Calculated properties

We ran PBEsol on a (001)-oriented Nb3CN2 surface in Immm, No. 71 (thickness t = 18.8 Å) and found that its surface energy is 2.2 J/m2.

We ran HSE06 on a (001)-oriented Ni4Au2Sn7 surface in C2/m, No. 12 (thickness t = 8.2 Å) (remark: doubtful: it includes the strain energy of another functional's geometry) and found that its surface energy is 1.1 J/m2.